crystal  system  method  remark  result
an As vacancy near the interface of pseudomorphic In0.5Al0.5As on In0.5Ga0.5As(001)  5.1 Å into the In0.5Al0.5As from interface 1, at a site bonded to 2 Al + 2 In  hybrid DFT (HSE06)  one site in one model; one charge is only metastable; this method missed its lab check  position of the vertical +1 → 0 level above the top of the valence band of In₀.₅Ga₀.₅As 1.25 eV; reorganization energy in the final charge state, q = +1 → 0 0.41 eV; position of the vertical 0 → +1 level above the top of the valence band of In₀.₅Ga₀.₅As 0.42 eV; reorganization energy in the final charge state, q = 0 → +1 0.42 eV; configuration-coordinate difference ΔQ between the +1 and 0 charge states 6.5 amu^½ Å
an In vacancy near the interface of pseudomorphic In0.5Ga0.5As on InP(001)  5.1 Å into the In0.5Ga0.5As from interface 1, at a site bonded to 4 As  hybrid DFT (HSE06)  one site in one model; one charge is only metastable; this method missed its lab check  position of the vertical -2 → -3 level above the top of the valence band of In₀.₅Ga₀.₅As 0.87 eV; reorganization energy in the final charge state, q = -2 → -3 0.29 eV; position of the vertical -3 → -2 level above the top of the valence band of In₀.₅Ga₀.₅As 0.42 eV; reorganization energy in the final charge state, q = -3 → -2 0.16 eV; configuration-coordinate difference ΔQ between the -2 and -3 charge states 4.3 amu^½ Å